Calculated properties

We ran r2SCAN meta-GGA on a nearest-neighbor $\mathrm{Cd_{Ga}}$–$\mathrm{F_{i}}$ pair in GaN (charge -1, C1 but nearly Cs symmetry, local vibrational mode: the 6th highest of 8, in a phonon gap) and found that its mode kinetic energy fraction on the defect F is 0.56, its squared amplitude of the normalised mass-weighted eigenvector on one N atom at a distance of 2.27 Å from the defect F is 0.25, its squared amplitude of the normalised mass-weighted eigenvector on one N atom at a distance of 2.34 Å from the defect F is 0.03, its squared amplitude of the normalised mass-weighted eigenvector on one N atom at a distance of 2.42 Å from the defect F is 0.03 and its angle between the c axis and the displacement of the defect F atom is 85 deg.
When a C atom (bonded to 3 H and N) of intact adsorbed HNEtMe on pristine (0001) facet of α-phase Al$_{2}$O$_{3}$ (adsorbed at a surface density of 0.73 × 10¹⁴ per cm²) is calculated with PBEsol ΔSCF on r2SCAN+rVV10 geometries, the C 1s BE (vs. E$_{vac}$ of the adsorbate-free surface, one-point calibration to experiment) is 291.47 eV.
We ran r2SCAN+rVV10 on rev-vdW-DF2 geometries on an ordered monolayer of the thiol C8H18S (R-SH → RS* + H*, R = octyl, H* on a surface anion) on bare tetragonal SrTiO3(001), TiO2-ended (remark: this kind of calculation missed its lab check; at one density or more, protons moved, so the layer isn't quite the equation's product) and found that its coverage Γ with the lowest energy per adsorbed molecule (3.3 or 4.95) is 4.95 molecules/nm².
We ran LAK on r2SCAN geometries on an O atom (bonded to 2 In and 1 Zn; 3.24 Å from the defect) at an O vacancy holding one H (charge -1; as H on metal; the missing O was bonded to 3 In; nearest metals In at 2.1 Å, In at 2.6 Å, In at 2.6 Å, Ga at 2.6 Å and Ga at 3.1 Å) in amorphous 2:1:3 indium-gallium-zinc oxide (remark: such values missed their lab check; a learned potential made the glass; the structure isn't a minimum in HSE06; it may ionize in a larger cell; metals trap two of the electrons, and in HSE06 such forms are almost never as stable as charge +1) and found that its nuclear quadrupole coupling constant C_Q of ¹⁷O is 3.99 MHz.
When an O atom (in C7H9O3Ru; bonded to O and C; one of 2 alike) of the adsorbed product of the step O-Ru(EtCp)* + O3 → O-Ru(EtCpO3)* (earlier: Ru(EtCp)(dmpd) binds at O-H and loses dmpd as Hdmpd; dmpd = 2,4-dimethylpentadienyl) on (101) face of alpha-cristobalite SiO$_{2}$ carrying 4.9 hydroxyls per square nanometre as single silanols (adsorbed at a surface density of 0.61 × 10¹⁴ per cm²) is calculated with r2SCAN ΔSCF on r2SCAN+rVV10 geometries (remark: its lab check passed, but had no case like this; the product may have lower forms), the initial-state part of BE(O 1s) − BE(substrate O 1s) is 1.69 eV.
When a $\mathrm{Be_{Ti}}$ center in Ti$_{2}$CN (I4$_{1}$/amd) (chemically ordered alloy) is calculated with RPBE on r2SCAN geometries (remark: not checked against measurements), the defect formation energy of dissolved Be, chemical potentials fixed by bulk Be and bulk Ti is 3.43 eV.
When gaseous MoHCpCl2 is calculated with PW6B95-D3(BJ)//ωB97X-D3(BJ) (remark: the singlet is spin-contaminated, so the true gap may be twice this), the ΔE(triplet → singlet) is 6.9 kJ/mol.
We ran harmonic transition-state theory on rev-vdW-DF2 on the reaction MoCp(CO)2(NO)* → MoCp(CO)(NO)* + CO* on Mo(110) precovered with 6.8 O per nm² (1.75 nm² cell) (remark: this method missed its lab check on clean surfaces' barriers; the barrier may be too high, as the path starts above the reactants' lowest state; may be too fast, as any rise to the separated fragments isn't counted) and found that its log10(s$_{r}$) at 300 °C, with s$_{r}$ the reactive sticking coefficient without blocking by the layer is 0.0.
When Al(N(CH3)2)(dmap) adsorbed on Al-terminated Ni2Al3(10-11) (dmap: 1-dimethylamino-2-propoxide) is calculated with rev-vdW-DF2, the minimum Al(ads)-Al(surf) bond distance is 2.46 Å, the nearest-neighbour O_ads–Al_surf distance is 1.95 Å, the nearest-neighbour N_ads–Al_surf distance is 2.13 Å, the largest C-C bond length inside the adsorbate is 1.53 Å, the d(Al–O) in the adsorbate is 1.87 Å and the d(C–O) in the adsorbate is 1.45 Å.
When an In atom (bonded to 5 O at 2.07 to 2.22 Å) in amorphous 10:1:1 indium-gallium-zinc oxide (defect-free quenched configuration #5) is calculated with r2SCAN meta-GGA (remark: such values missed their lab check, which had only other elements; a learned potential made the glass), the ¹¹⁵In NQCC (C_Q) is 171 MHz and the quadrupolar asymmetry is 0.74.
We ran HISS on N_O near the SiO$_{2}$/GaN polar-face interfaces (6.0 Å into amorphous SiO$_{2}$ from interface 2 (N face, (000$\bar{1}$), of GaN), site bonded to 2 Si) (remark: one site in one model; the same calculation in HSE06 missed its lab check) and found that its U_eff = E(q+1) + E(q−1) − 2E(q) at q = 0 is 2.55 eV.
When the reaction Si-O + HCl → Si-Cl + H-O of one molecule with one Si-O bond in Al$_{2}$SiO$_{5}$ glass (at one typical 1.63 Å bond of the attacked SiO4 unit, leaving O shared by 2 Si with a bond angle of 137°, transition-state values) is calculated with r2SCAN+rVV10 (remark: a learned potential made the glass; other bonds change too), the Bader charge on the attacked Si atom is 3.21 e, the Bader charge of the leaving oxygen is -1.54 e, the Bader charge on the Cl atom of the molecule is -0.71 e and the net atomic charge of the transferred H from Bader analysis is 0.65 e.
We ran RPBE + harmonic transition-state theory on rescaled rev-vdW-DF2 geometries and vibrations on inward diffusion of H at the ferromagnetic Ni(111) surface (the most weakly bound atom of an adsorbed layer of 14.7 H atoms/nm² (7 per cell), with the others left on the surface, from its most stable site on the surface to that up to 2.15 Å deep, no tunneling) (remark: not checked against measurements; the saddle leads to a state with another adatom moved) and found that its log10 k (k in s⁻¹) at 200 °C is 6.0, its log10 k (k in s⁻¹) at 300 °C is 7.3 and its log10 k (k in s⁻¹) at 400 °C is 8.2.
We ran r2SCAN+rVV10 on Gd-doped polar orthorhombic HfO$_{2}$ (Pca2₁) with Gd on 6.25% of cation sites and charge-compensating vacancies on 1.56% of O sites (+2% biaxially strained (111) film, disorder represented by a single Hf$_{30}$Gd$_{2}$O$_{63}$ SQS, concerted polarization flip, polar and spacer layers exchanging roles) and found that its mean anion displacement between the two polarization states, relative to the cations is 0.477 Å and its mean effective charge of an anion over its switching displacement is -1.93 e.
When Zn on Ti's site in anatase TiO2 (I41/amd) (net spin 1 μB at charge +1 and 0 μB at charge 0) is calculated with HSE06 hybrid DFT (remark: the same atoms are lower as another defect; the host also self-traps holes; from an extrapolated curve; such barriers missed their lab check, and real ones can be far lower), the classical h⁺ capture barrier (CCD curve crossing, q$_{initial}$ = 0) is 0.04 eV and the ΔE$_{b}$ for h⁺ capture (Marcus), initial charge state 0 is 0.04 eV.
When a nearest-neighbor $\mathrm{Si_{Y}}$–$\mathrm{V_{O}}$ pair in cubic Y$_{2}$O$_{3}$ (Ia$\bar{3}$) (charge +3, on the Y site with 6 O at 2.25 to 2.33 Å, atom: Si with 4 O at 1.67 to 1.69 Å, part of the defect) is calculated with PBEsol ΔSCF on r2SCAN geometries (remark: such values missed their lab check; the frozen core may make Si's shifts 10 to 20% too large), the Si 2p BE shift referenced to the silicon-on-yttrium defect with charge +1 is 0.45 eV.